First-principles data

Calculations on RbCd₄P₂As [R-3m] ((0001)-plane biaxial strain: +1%) with r2SCAN yield a strain energy per atom of 1.740 meV per atom and an average in-plane stress (tensile positive) of 1.053 GPa.
With PBEsol, we obtain for W₃Si₅Ge [C2] an atomic volume of 14 A^3/atom.
With PBEsol, we obtain for Ba2Au [P-3m1] a ΔHf of -0.5 eV atom⁻¹.
Calculations on rutile-type IrO₂ (-1% [100] uniaxial strain) with revTPSS yield a density of electronic states g(E) within roughly 0.2 eV on either side of the Fermi level of 0.499 states/eV per atom, a strain energy per atom of 0.305 meV per atom and an applied uniaxial stress (σ > 0 for tension) of -0.803 GPa.